Simulation summary

VMg2O3 (#12) by PBEsol+DMFT → largest persistent d-electron local moment in the paramagnet 2.870 μB, instantaneous d-shell moment (maximum over sites) 2.954 μB